Computed values

According to GGA-PBEsol, Ga3PAsSb (No. 44) (+2.4% uniaxial strain along [001]) has a strain energy of 3.108 meV atom⁻¹ and a uniaxial stress σ (positive in tension) of 1.870 GPa.
At the revTPSS level, AlBNAs (No. 160) (at 2 GPa) shows a density of states N(E) averaged over approximately EF ± 0.2 eV of 0.146 states/eV per atom.